formula  space group  case  theory  remark  surface energy γ [J m-2]
Ca2Au3Al4Si2  Cmmm, #65  (110) slab, film thickness 4.1 Å  r2SCAN meta-GGA  -  1.13
PtZnIn  F-43m, #216  (110) slab, film thickness 10.9 Å  PET-OMAD-S (machine-learned potential)  -  0.95
TiV2C2  R-3m, #166  (11-20) slab, film thickness 10.3 Å  r2SCAN meta-GGA  -  3.47
Ti2MoSb  P4/mmm, #123  (110) slab, film thickness 9.6 Å  optB88-vdW  doubtful: it includes the strain energy of another functional's geometry  1.22